We ran HSE06-D3(BJ)//r²SCAN+rVV10 on the reaction O-H* + Y(MeCp)3 → O-Y(MeCp)2* + MeCpH (Y(MeCp)3 = tris(methylcyclopentadienyl)yttrium) at a full inhibitor layer of (dimethylamino)trimethylsilane (bound by SiMe3(NMe2) + H* → SiC3H9* + C2H7N; 2.5 per nm²), less one molecule per cell, on amorphous HfO2 with 6.7 OH/nm² (1.19 nm² cell) (remark: not checked against measurements; one patch of a glass that a learned potential made) and found that its transition-state energy (relative to the separated reactants) is 0.12 eV, its activation barrier (from the adsorbed state) is 1.36 eV, its shift of the transition-state energy by the inhibitor (inhibited less uninhibited surface, each at its best site) is 1.16 eV, its reaction energy (from the separated reactants to the adsorbed products) is -0.50 eV and its reaction energy (from the separated reactants to the separated products) is -1.07 eV.

When (ethylcyclopentadienyl)(pyrrolyl)ruthenium adsorbed on a full inhibitor layer of bis(dimethylamino)dimethylsilane (bound by SiMe2(NMe2)2 → SiC4H12N* + C2H6N*; 1.1 per nm²), less one molecule per cell, on pristine TiN(100) (1.78 nm² cell) is calculated with transition-state theory on optB88-vdW//r²SCAN+rVV10 (remark: not checked against measurements; with estimated vibrations), the Arrhenius activation energy of molecular desorption (250 °C) is 2.74 eV, the log10 of the rate constant of molecular desorption in s⁻¹ (150 °C) is -14.7, the log10 of the rate constant of molecular desorption in s⁻¹ (250 °C) is -8.4 and the log10 of the rate constant of molecular desorption in s⁻¹ (350 °C) is -4.2.